Q: What does DFT-PBEsol give for RhNiCu (space group P3m1)?
A: The formation energy is 0.07 eV per atom.

Q: What does r²SCAN+SOC give for Ru2Pt3 (space group R-3m)?
A: The formation energy is 0.00 eV per atom.

Task: estimate the DFT-PBEsol result for YLu5Al2O2 (space group I4/mmm).
Answer: formation energy -1.37 eV per atom

Q: What does DFT-PBEsol give for PbZn3S2Te2 (space group R3m)?
A: The formation energy is -0.44 eV per atom.

Task: estimate the PET-OMAD-S (machine-learned potential) result for Ca2AgSn (space group P4/mmm).
Answer: formation energy -0.49 eV per atom

Q: What does DFT-HSE06 give for AgCuAsO4 (space group I-4) (remark: doubtful: it relaxed to a cell whose proportions differ from the given one's by over 8%)?
A: The formation energy is -0.89 eV per atom.

Task: estimate the AM05 result for CsNaS (space group P4_2/mmc).
Answer: formation energy -0.97 eV per atom

Task: estimate the SevenNet-l3i5 (machine-learned potential) result for Al2TaAsO8 (space group Cmmm).
Answer: formation energy -2.37 eV per atom

Q: What does HSE06+D3(BJ) give for La2ScSbTe6 (space group Cm)?
A: The formation energy is -1.21 eV per atom.

Task: estimate the DFT-r2SCAN result for KP3 (space group I4/mcm).
Answer: formation energy 0.02 eV per atom

Task: estimate the DFT-r2SCAN result for Mg2HgO3 (space group Cmcm).
Answer: formation energy -1.93 eV per atom

Q: What does DFT-HSE06 give for Mo2Al (space group I4/mcm)?
A: The formation energy is 0.09 eV per atom.